DFT results

DFT (r2SCAN) predicts that BaSrCa2Zn (P4/mmm) has an e-ph resistivity at 300 K (I ∥ ab) of 86.05 micro-ohm cm, a phonon contribution to the c-axis resistivity at 300 K of 86.10 micro-ohm cm, a λ<sub>e</sub>-ph of 0.474 and an electron mean free path λ (300 K) of 3.199 nm.
DFT (r2SCAN) predicts that NiCuAl (Amm2) (on the lattice of NiCuGa) (remark: without LO-TO splitting) has a highest phonon wavenumber at q = 0 (without LO–TO splitting) of 374 cm-1.
rVV10 predicts that monoclinic Cu<sub>2</sub>AlGaCl<sub>8</sub> (C2) (remark: doubtful: it includes the strain energy of another functional's geometry) has a formation energy of -1.2 eV atom⁻¹.
Experimentally, MnPd2Ge (Fm-3m) has a saturation moment per atom of 0.8 μB (L2_1, additional phase present). DFT (PBEsol) predicts that full-Heusler MnPd<sub>2</sub>Ge has a net magnetization of 1.0 μB per atom.